Simulation summary

| compound | symmetry | functional | resistivity times mean free path along worst axis [×10⁻¹⁶ Ω m²] |
|---|---|---|---|
| Cu2Sb | P4/nmm, tetragonal | DFT (r2SCAN) | 14.6 |
| Ti2Pd3Cu3 | R32, rhombohedral | DFT (r2SCAN) | 16.6 |
| Hg2InBr | Cmcm, orthorhombic | r²SCAN+rVV10 | 187 |
| Cu4Zn3Al2 | P-3m1, trigonal | DFT (r2SCAN) | 13.1 |
| MgPd12Al3 | P4/mmm, tetragonal | DFT (r2SCAN) | 12.9 |
| Ba2Au4GaSn3 | P-4m2, tetragonal | DFT (r2SCAN) | 27.1 |
| Ca2Pt3Ge4 | Cmce, orthorhombic | DFT (r2SCAN) | 25.6 |
| Y4Rh3Zn | Pmmm, orthorhombic | DFT (r2SCAN) | 18.3 |
| Ba2Pt3ZnSi4 | P-4m2, tetragonal | DFT (r2SCAN) | 27.7 |
| Ba2CaPd4Sn3 | P-4m2 | DFT (r2SCAN) | 39.0 |
| Nb3WIr4 | Pmmm, orthorhombic | DFT (r2SCAN) | 9.04 |
| Mg4Pt2GeSi | P-6m2, hexagonal | DFT (r2SCAN) | 72.3 |
| Ta2Fe5SiB2 | P4/mbm, tetragonal | DFT (r2SCAN) | 69.3 |
| Ca5Cd3 | P4/mmm, tetragonal | DFT (r2SCAN) | 14.8 |
| TiTa2Sn | P4/mmm, tetragonal | DFT (r2SCAN) | 14.3 |
| CaAl2Ge2 | P63/mmc | DFT (r2SCAN) | 123 |